Calculated properties

freestanding (011)-oriented Hf0.5Zr0.5O2 thin film 8 cation layers thick, cut from the ferroelectric orthorhombic Pca2_1 phase, polar axis: c, cation order: alternating Hf/Zr planes, substitution: 2 F for one O, substitutions per face: 1 per 37 Å² cell, face labels: by as-cut polarization by PBEsol on r2SCAN+rVV10 geometries (remark: not checked against measurements; the film left that phase as it relaxed, and what it became depends on the search; the bare film is only metastable) → surface reaction energy for HF on the bare film, per O swapped for 2 F with H2O eliminated (negative if downhill) -2.853 eV
aqueous cleavage of the Si-O bond of SiF-O at a corner of the cube Si8O12, whose other corners bear H (a cluster model of SiO2) by HF, extra explicit waters: 3, etchant: 1 M, mechanism: associative by B3LYP-D4/C-PCM (remark: this method missed its lab check) → ΔG at 25 °C from the lower to the upper of the two points defining the ωB97M-V barrier 64.1 kJ mol⁻¹
ClF3 on unpassivated hexagonal La2O3(0001), intact molecule, surface coverage 0.83 nm^-2 by RPBE-D3//r2SCAN+rVV10 (remark: not checked against measurements; at best metastable, as a reacted form is lower in r2SCAN+rVV10) → energy of adsorption, negative when adsorption is favorable -1.56 eV
gaseous InCl2(hmds), name: (bis(trimethylsilyl)amido)dichloroindium by binary-encounter-Bethe (BEB) theory on G0W0 levels//ωB97X-D3(BJ) (remark: not checked against measurements) → electron ionization (EI) cross-section peak energy 70 eV
(0001) face of beta-Si3N4 carrying 6.0 NH2 sites and 6.0 NH sites per nm², band of the antisymmetric Si-N stretch of N bonded to Hf and two Si (one mode per cell) at the reacting site after the step N-HfCl2(NH2)* + NH3 → N-HfCl(NH2)2* + HCl (earlier: HfCl4 binds at N-H and loses Cl as HCl, then NH3 replaces the grafted group's Cl with NH2, releasing HCl), in-plane cell area of 1.5 nm² by rev-vdW-DF2 (remark: not checked against measurements; the product may have lower forms) → per-cell infrared absorption intensity for light polarized normal to the surface 62 km/mol
2H-molybdenum diselenide, I_Se center by r2SCAN+rVV10 → Bader charge on I for defect charge state q = +1 -0.16 e, Bader charge on I for defect charge state q = 0 -0.23 e, Bader charge on I for defect charge state q = -1 -0.29 e
pristine (111) facet of Au, ordered monolayer of the alkyne C8H6 (R-C≡CH → RCC* + ½ H2, R = phenyl), surface density 3.92 molecules per nm², 2 in each cell by rev-vdW-DF2 (remark: without the herringbone reconstruction) → average number of bonds to the surface 3 per molecule, average adsorbate–substrate bond length d(C–Au) 2.24 Å
reaction Hf(cyclo[CCHCHCHCH])Cl* → HfCl* + cyclo[CCHCHCHCH]* on Hf/N-terminated HfN(100) by r2SCAN+rVV10//rev-vdW-DF2 (remark: the same calculation in rev-vdW-DF2 missed its lab check; the saddle is mainly another motion than the bond's breaking) → ETS − EIS, with the adsorbed reactant as initial state 2.32 eV